HSE06 (relaxed in HSE06) gives an H at an O vacancy site in amorphous Sn Zn oxide with Sn and Zn in the atomic ratio 2:1 (remark: a learned potential made the glass; not checked against measurements; in r2SCAN it would probably ionise first at some sites) a standard deviation over sites of the lowest single-hop barrier (charge +1, from H on metal to a hydroxyl) of 0.58 eV. hybrid DFT (HSE06) predicts that H interstitial in an amorphous In-Hf mixed oxide (In:Hf = 5:1 by moles of metal) (remark: a learned potential made the glass; not checked against measurements) has a standard deviation over sites of the lowest single-hop barrier (charge +1, the proton moves to another O) of 0.27 eV. HISS predicts that chlorine substituting for oxygen in amorphous indium gallium oxide with In:Ga = 1:1 (remark: a learned potential made the glass; not checked against measurements; a lower hop is often missed; one hop doesn't show how mobile it is) has a standard deviation over sites of the lowest single-hop barrier (charge +1, Cl moves to another place) of 0.86 eV. DD-PBE0 predicts that O vacancy in amorphous In–Si–O with a cation ratio In:Si of 14:1 (remark: a learned potential made the glass; not checked against measurements) has a standard deviation over sites of the lowest single-hop barrier (charge +2, the vacancy moves) of 0.43 eV.